Computed values

r²SCAN+rVV10 run on Se2S [No. 4], T/K = 300 finished: median phonon MFP for thermal transport = 10 nm, median group velocity of heat-carrying phonons = 1.6 km/s, τ_median of heat-conducting phonons = 5.2 ps
r2SCAN run on BaGa2SiS6 [No. 1], T/K = 300 finished: median phonon MFP for thermal transport = 20 nm, median group velocity of heat-carrying phonons = 2.1 km/s, τ_median of heat-conducting phonons = 8.2 ps